DFT results

YScO3 in Pnma by r2SCAN+rVV10 => formation energy per atom -3.92 eV/atom
CaTcO3 in Pnma by PBEsol => formation energy per atom -2.20 eV/atom
Zr2TaTe6 in C2/m by vdW-DF-cx => formation energy per atom -0.69 eV/atom
Fe5AlSi4 in C2/m by r²SCAN => formation energy per atom -0.30 eV/atom
Cu3Al4 in Ia-3d by r²SCAN => formation energy per atom -0.19 eV/atom
Zr3AuN in Cmcm by r²SCAN => formation energy per atom -1.15 eV/atom
CdSbO3 in R3 by r2SCAN+rVV10 => formation energy per atom -1.40 eV/atom
La7Cu16FeO32 in C2 by HSE06 => formation energy per atom -1.56 eV/atom
BaTe4O9 in C2/c by HSE06 => formation energy per atom -1.32 eV/atom
NiRu5Al6 in Immm by r²SCAN => formation energy per atom -0.74 eV/atom
CaAgGa in P-6m2 by r²SCAN => formation energy per atom -0.42 eV/atom
GdB2O4(OH) in P21 by r²SCAN => formation energy per atom -2.71 eV/atom
Pd2Se3 in R-3m by r2SCAN+rVV10 => formation energy per atom -0.30 eV/atom
NiHf2N2 in I4/mmm by r²SCAN => formation energy per atom -1.56 eV/atom
Mn3Co4Sn in I4/mmm by r²SCAN => formation energy per atom -0.11 eV/atom
Cu2P7 in C2/m by r²SCAN => formation energy per atom -0.15 eV/atom
Ba24Sc23O56(AsO4) in Pm by r²SCAN => formation energy per atom -3.36 eV/atom
TiFe14Ga in Cmmm by r²SCAN => formation energy per atom -0.07 eV/atom
SrZrO3 in Pnma by r²SCAN => formation energy per atom -3.60 eV/atom; vs lab value: formation enthalpy -3.6634 eV/atom (298 K)
Mn2Co3Ga in Cmmm by r²SCAN => formation energy per atom -0.17 eV/atom
V20RuSi4C7 in Cm, ISPIN = 1 by r²SCAN => formation energy per atom -0.49 eV/atom
TlMnTeO6 in P312 by r²SCAN => formation energy per atom -1.31 eV/atom
TaV2 in I4/mmm by r²SCAN => formation energy per atom -0.01 eV/atom
Bi3TeS6 in P21/m by LDA => formation energy per atom -0.23 eV/atom